Simulation summary

A B(Se) center in a sheet of Pd2Te2SeS (1-in-4 replacement) was studied in HSE06+D3(BJ) (remark: doubtful: it includes the strain energy of another functional's geometry), where its ΔE_sub equals 2.95 eV.
Within DFT-PBEsol, a Mg(Cd) center (site 1 of 2) in CdHgSSe in Pm (1-in-8 replacement) is found to have a ΔE_sub of -1.39 eV.
Within DFT-HSE06, an Al(Ga) center in Zr6AuGa in Pm-3 (1-in-4 replacement) is found to have a ΔE_sub of 0.28 eV.
Within DFT-r2SCAN, a Sc(Y) center in YZrHCl in R3m (1-in-7 replacement) is found to have a ΔE_sub of -0.11 eV.
Within DFT-PBEsol, an Y(Zr) center in Be17Zr2 in R-3m (1-in-4 replacement) is found to have a ΔE_sub of 0.96 eV.
Within DFT-PBEsol, a Co(Al) center in γ-titanium aluminide (1-in-16 replacement) is found to have a ΔE_sub of 0.47 eV.
Within PBEsol+D3(BJ), a Zn(Ga) center (site 1 of 2) in SrGa4O7 in C2/c (1-in-8 replacement) (remark: doubtful: it includes the strain energy of another functional's geometry) is found to have a ΔE_sub of 3.19 eV.
Within DFT-PBEsol, a Mn(V) center (8-fold site) in V5CAs3 in P6_3/mcm (1-in-20 replacement) is found to have a ΔE_sub of 0.71 eV.
A Ca(Yb) center in cubic Laves phase YbIr2 (1-in-8 replacement) was studied in DFT-r2SCAN, where its ΔE_sub equals 0.73 eV.
Si substituting for Ga (next to 1 Ga, 1 S and 2 Te) in a sheet of Ga2TeS (1 in 16) was studied in DFT (LDA) (remark: doubtful), where its ΔE_sub equals 1.28 eV.
Within DFT-HSE06, Ti substituting for Ta in Ta2Pt9Al in P4/mmm (1 in 4) is found to have a ΔE_sub of -1.35 eV.
Within r2SCAN+rVV10, a Hf(Bi) center in rhombohedral bismuth(III) selenide in R-3m (1-in-14 replacement) is found to have a ΔE_sub of -2.20 eV.
Within r2SCAN-L, Re substituting for Ru (next to 5 As and 1 P) in Ru2As3P in Pm (1 in 8) (remark: doubtful: it includes the strain energy of another functional's geometry) is found to have a ΔE_sub of 1.23 eV.
A Cu(Fe) center in FeIn2O4 in I4_1/amd (1-in-4 replacement) was studied in DFT-r2SCAN (remark: doubtful: it includes the strain energy of another functional's geometry), where its ΔE_sub equals 0.28 eV.
Within DFT (LDA), Lu substituting for Ti in ramsdellite TiO2 in Pnma (1 in 8) (remark: doubtful: it includes the strain energy of another functional's geometry) is found to have a ΔE_sub of 2.09 eV.
A Nb(W) center (next to 5 S and 1 Te) in a sheet of W2S3Te (1-in-12 replacement) was studied in DFT-PBEsol, where its ΔE_sub equals -0.65 eV.
Within vdW-DF3-opt2, a Te(As) center in In2Ga5As2Sb5 in Imm2 (1-in-4 replacement) (remark: doubtful: it includes the strain energy of another functional's geometry) is found to have a ΔE_sub of 0.14 eV.
Zr substituting for Hf in HfTaC2 in R-3m (1 in 7) was studied in DFT-PBEsol, where its ΔE_sub equals 0.15 eV.
A Ti(V) center in V2NbMoS8 in Imm2 (1-in-4 replacement) was studied in r2SCAN+D3(BJ) (remark: doubtful: it includes the strain energy of another functional's geometry), where its ΔE_sub equals -0.77 eV.
Within DFT-HSE06, Au substituting for Ti in Ti3Al in P63/mmc (1 in 18) (remark: doubtful: it includes the strain energy of another functional's geometry) is found to have a ΔE_sub of 0.02 eV.
An In(Ti) center in Mg2ZrTiO6 in P4mm (1-in-4 replacement) was studied in DFT-PBEsol, where its ΔE_sub equals 7.28 eV.
Within r2SCAN+rVV10, C substituting for Zn in ZnTe in P6422 (1 in 12) is found to have a ΔE_sub of 5.66 eV.
An O(N) center (site 2 of 6) in TaW4MoN6 in P3m1 (1-in-24 replacement) was studied in DFT-r2SCAN, where its ΔE_sub equals -1.72 eV.
A Sb(S) center (site 3 of 3) in ZrPtS3Se in P3m1 (1-in-12 replacement) was studied in r2SCAN+rVV10 (remark: doubtful: it includes the strain energy of another functional's geometry), where its ΔE_sub equals 3.10 eV.
A Sb(Si) center (site 3 of 9) in SnSi3 in P3m1 (1-in-27 replacement) was studied in r2SCAN+rVV10, where its ΔE_sub equals 0.73 eV.
Within r2SCAN+rVV10, a Bi(Se) center (site 3 of 4) in Ta3RuSe8 in Cm (1-in-16 replacement) is found to have a ΔE_sub of 2.36 eV.
A Re(Nb) center in ilmenite-type LN in R-3 (1-in-8 replacement) was studied in SevenNet-0 (machine-learned potential), where its ΔE_sub equals 3.92 eV.
A Si(N) center (next to 4 In and 2 Sc) in YSc2In3N6 in Pmmm (1-in-24 replacement) was studied in DFT-PBEsol, where its ΔE_sub equals 4.64 eV.
Within r2SCAN+SOC, Ag substituting for Pt in RuPtNi2Al4 in P4/mmm (1 in 4) (remark: doubtful: it includes the strain energy of another functional's geometry) is found to have a ΔE_sub of 2.50 eV.
Within SevenNet-l3i5 (machine-learned potential), Na substituting for Ca in CsCaHF2 in P4/mmm (1 in 6) is found to have a ΔE_sub of 2.64 eV.
Within r2SCAN+rVV10, a P(S) center in Ge6SSeTe4 in P3m1 (1-in-4 replacement) is found to have a ΔE_sub of 0.99 eV.
Within DFT-PBEsol, a Si(Al) center (next to 8 Al and 2 Ga) in AlGa in Amm2 (1-in-15 replacement) is found to have a ΔE_sub of 0.24 eV.